We ran PET-OMat-S (machine-learned potential) on Co5GaAl4 in P4/mmm and found that its volume is 11.7 Å³/atom.